{"formula": "Sn₃RuY", "sg": "I4mm, tetragonal", "case": "(100) surface plane, film 4.7 angstroms in thickness", "xc": "HSE06 hybrid DFT", "remark": "doubtful: the cells may differ in a second way, such as a distortion that only some of them made, so their differences needn't come from the stated change", "near-Fermi-level density of states (DOS, window half-width ≈ 0.2 eV) [states/eV per atom]": 0.338}